Simulation summary

K3NiFeO4 in No. 63 / PBE+U / unit-cell parameter a: 6.177 Å / lattice constant b: 9.164 Å / c: 10.79 Å
Ba2TiSbS6 in No. 164 / PBEsol / density of states within about 0.2 eV of the Fermi energy: 0.164 states/eV per atom / elastic tensor component C11: 98.86 GPa / elastic tensor component C12: 34.83 GPa / elastic tensor component C13: 14.03 GPa / elastic tensor component C33: 93.98 GPa / elastic tensor component C44: -14.86 GPa
H2CoO2 in P-3m1 / r2SCAN+rVV10 / unit-cell parameter a: 3.120 Å / c: 4.512 Å / density ρ: 4.058 g/cm^3 / mean NN distance: 1.192 Å / shortest bond length from O to its first coordination sphere: 0.968 Å / first-shell O bond distance (max.): 0.968 Å [expt.: a = 3.2, c = 4.66 Å (CdI2 type (C6)), density = 3.81 g/cm³ (β, C6 type)]
BaGaGeH in No. 156, (11-20) in-plane biaxial strain of +4.5% / WC / E_strained − E_unstrained: 24.46 meV atom⁻¹ / half-trace of the in-plane stress tensor (compression negative): 3.885 GPa
Ti2WPdSi4 in Pm / PBE / density of states within about 0.2 eV of the Fermi energy: 0.647 states/eV per atom
ordered Zr0.5Ti0.5O2 in No. 51, (001) in-plane biaxial strain of -3% / PET-MAD-S 1.6 (machine-learned potential) / cell volume per atom: 12.6 Å3/atom
Ge2Bi2Te5 in Cm, +1% biaxial strain in the (010) plane / PBE / cell volume per atom: 34.2 Å3/atom
Cr3Si in Pm-3n / r2SCAN / Poisson's ratio (Hill): 0.237 / polycrystalline P-wave velocity: 8.547 km s⁻¹ / vt (polycrystal): 5.018 km s⁻¹ / θD from the mean sound velocity: 739.4 K [expt.: Poisson's ratio = 0.286; Cr3Si (Pm-3n): Debye temperature = 439 K (film, Bloch-Grüneisen fit with parallel resistor, resistivity fit)]
Y2Sc5N7 in Immm / MACE-MPA-0 (machine-learned potential) / Hill-averaged shear modulus GH: 145.2 GPa / Young's modulus (Voigt–Reuss–Hill average): 345.0 GPa
ilmenite-type LiAsO3 / optB86b-vdW (remark: doubtful) / hole conductivity effective mass (directional harmonic mean): 3.096 m_0
Pt3S3Te2Se, atomically thin sheet, ε_biax = -1% in plane / HSE06 (remark: doubtful) / electron affinity χ: 3.70 eV
GeGa2S4 in No. 119 / PBEsol / density of states within about 0.2 eV of the Fermi energy: 0.225 states/eV per atom
W3MoSe6Te2 in Pmm2, +1.8% shear strain between [010] and [001] / PBE+D3(BJ) / hole conductivity effective mass (directional harmonic mean): 0.979 m_0 / E_strained − E_unstrained: 0.517 meV atom⁻¹ / shear stress τ: 0.430 GPa
Ga3SbAs2 in P3m1 / PBE / lowest zone-center optical phonon frequency (negative if imaginary): 44.76 cm^-1
Al3B5N8 in No. 44, at 1.5 gigapascals / vdW-DF-C09 / computed minimum direct band gap: 2.335 eV
cubic double perovskite Ba2BiTaO6, (001) in-plane biaxial strain of +0.8% / PET-OMAD-S (machine-learned potential) / cell volume per atom: 15.9 Å3/atom